[harmonic transition-state theory on rev-vdW-DF2] the reaction CH2NH* → CH2N* + H* on Ir(111) (remark: this method missed its lab check on barriers): base-10 logarithm of the forward reaction rate constant in s⁻¹ at 200 °C = 1.7, base-10 logarithm of the forward reaction rate constant in s⁻¹ at 300 °C = 3.8, base-10 logarithm of the forward reaction rate constant in s⁻¹ at 400 °C = 5.3, log10 of the reverse rate constant in s⁻¹ at 300 °C, per site at unit coverages = 2.4, log10 of the probability of reaction per surface impingement from the gas at 300 °C = 0.0
[harmonic transition-state theory on rev-vdW-DF2] elementary step COOH* + * → COH* + O* on Ru(10-11) (remark: this method missed its lab check on barriers): base-10 logarithm of the forward reaction rate constant in s⁻¹ at 200 °C = 6.2, base-10 logarithm of the forward reaction rate constant in s⁻¹ at 300 °C = 7.4, base-10 logarithm of the forward reaction rate constant in s⁻¹ at 400 °C = 8.3, log10 of the reverse rate constant in s⁻¹ at 300 °C, per site at unit coverages = -2.3
[harmonic transition-state theory on optB88-vdW//rev-vdW-DF2] reaction MoCp(CO)2(NO)* → Mo(CO)2(NO)* + (Cp)* on Mo(110) precovered with 4.6 H per nm², lateral cell area: 1.75 nm² (remark: the same calculation in rev-vdW-DF2 missed its lab check on clean surfaces' barriers; DFT didn't follow the whole path; may be too fast, as any rise to the separated fragments isn't counted): base-10 logarithm of the forward reaction rate constant in s⁻¹ at 200 °C = -14.9, base-10 logarithm of the forward reaction rate constant in s⁻¹ at 300 °C = -9.9, base-10 logarithm of the forward reaction rate constant in s⁻¹ at 400 °C = -6.4, common logarithm of the reaction probability per surface collision from the gas phase at 300 °C, layer blocking not included = 0.0
[harmonic transition-state theory on r²SCAN+rVV10//rev-vdW-DF2] MoO2(NH)Cl* → MoO2Cl* + NH* on the Mo/N-terminated β-Mo2N(001) surface (remark: the same calculation in rev-vdW-DF2 missed its lab check on barriers; the program warned about an electronic state): base-10 logarithm of the forward reaction rate constant in s⁻¹ at 200 °C = 1.1, base-10 logarithm of the forward reaction rate constant in s⁻¹ at 300 °C = 3.2, base-10 logarithm of the forward reaction rate constant in s⁻¹ at 400 °C = 4.7
[harmonic transition-state theory on RPBE//rev-vdW-DF2] reaction Ti(N(CH3)2)* → Ti(CH3NCH2)* + H* on Si-terminated C49-TiSi2(021) (axes a < c < b) (remark: the barrier may be too low, as DFT didn't follow the whole path): base-10 logarithm of the forward reaction rate constant in s⁻¹ at 200 °C = 1.1, base-10 logarithm of the forward reaction rate constant in s⁻¹ at 300 °C = 3.1, base-10 logarithm of the forward reaction rate constant in s⁻¹ at 400 °C = 4.5, log10 of the reverse rate constant in s⁻¹ at 300 °C, per site at unit coverages = 6.0
[harmonic transition-state theory on r²SCAN+rVV10//rev-vdW-DF2] the reaction CHCHC* → CHC* + CH* on Rh(111) precovered with 4.0 I per nm², 1.01 nm² cell (remark: the same calculation in rev-vdW-DF2 missed its lab check on clean surfaces' barriers; the slab's lower magnetic state isn't used): base-10 logarithm of the forward reaction rate constant in s⁻¹ at 200 °C = 0.6, base-10 logarithm of the forward reaction rate constant in s⁻¹ at 300 °C = 2.8, base-10 logarithm of the forward reaction rate constant in s⁻¹ at 400 °C = 4.4, log10 of the reverse rate constant in s⁻¹ at 300 °C, per site at unit coverages = 4.7
[harmonic transition-state theory on rev-vdW-DF2] bond scission in Ta(NH3)Br2* to give TaBr2* and NH3* on the N-terminated ε-TaN(10-11) slab (remark: this method missed its lab check on barriers): base-10 logarithm of the forward reaction rate constant in s⁻¹ at 200 °C = 6.0, base-10 logarithm of the forward reaction rate constant in s⁻¹ at 300 °C = 7.0, base-10 logarithm of the forward reaction rate constant in s⁻¹ at 400 °C = 7.8, log10 of the reverse rate constant in s⁻¹ at 300 °C, per site at unit coverages = 4.5
[harmonic transition-state theory on rev-vdW-DF2] dissociation of adsorbed SiH2Cl to adsorbed SiHCl and H on Sc/Si-terminated ScSi(010) (unit cell with c < a < b) (remark: this method missed its lab check on barriers; no saddle, as the path falls straight to the products): base-10 logarithm of the forward reaction rate constant in s⁻¹ at 200 °C = 11.8, base-10 logarithm of the forward reaction rate constant in s⁻¹ at 300 °C = 11.8, base-10 logarithm of the forward reaction rate constant in s⁻¹ at 400 °C = 11.8, log10 of the reverse rate constant in s⁻¹ at 300 °C, per site at unit coverages = 12.4
[harmonic transition-state theory on rev-vdW-DF2] fragmentation of adsorbed Ru(CO)3 into Ru(CO)2 and CO adspecies on Al-terminated RuAl(100) (remark: this method missed its lab check on barriers): base-10 logarithm of the forward reaction rate constant in s⁻¹ at 200 °C = -3.7, base-10 logarithm of the forward reaction rate constant in s⁻¹ at 300 °C = -0.9, base-10 logarithm of the forward reaction rate constant in s⁻¹ at 400 °C = 1.1, log10 of the reverse rate constant in s⁻¹ at 300 °C, per site at unit coverages = 6.5
[harmonic transition-state theory on RPBE//rev-vdW-DF2] the reaction WO2* → WO* + O* on Si-terminated tetragonal WSi2(112) (remark: the surface itself rearranges): base-10 logarithm of the forward reaction rate constant in s⁻¹ at 200 °C = -0.9, base-10 logarithm of the forward reaction rate constant in s⁻¹ at 300 °C = 1.6, base-10 logarithm of the forward reaction rate constant in s⁻¹ at 400 °C = 3.4, log10 of the reverse rate constant in s⁻¹ at 300 °C, per site at unit coverages = 2.1
[harmonic transition-state theory on r²SCAN+rVV10//rev-vdW-DF2] MoSi2(10-11) surface reaction HCHO* → HCO* + H* (hexagonal crystal structure, Si-terminated slab) (remark: the same calculation in rev-vdW-DF2 missed its lab check on barriers): base-10 logarithm of the forward reaction rate constant in s⁻¹ at 200 °C = 2.6, base-10 logarithm of the forward reaction rate constant in s⁻¹ at 300 °C = 4.4, base-10 logarithm of the forward reaction rate constant in s⁻¹ at 400 °C = 5.7, log10 of the reverse rate constant in s⁻¹ at 300 °C, per site at unit coverages = 5.2, log10 of the probability of reaction per surface impingement from the gas at 300 °C = 0.0
[harmonic transition-state theory on r²SCAN+rVV10//rev-vdW-DF2] CCHNC(a) → CHC(a) + CN(a) on the nickel (111) surface (remark: the same calculation in rev-vdW-DF2 missed its lab check on barriers): base-10 logarithm of the forward reaction rate constant in s⁻¹ at 200 °C = 4.2, base-10 logarithm of the forward reaction rate constant in s⁻¹ at 300 °C = 5.9, base-10 logarithm of the forward reaction rate constant in s⁻¹ at 400 °C = 7.1, log10 of the reverse rate constant in s⁻¹ at 300 °C, per site at unit coverages = 0.9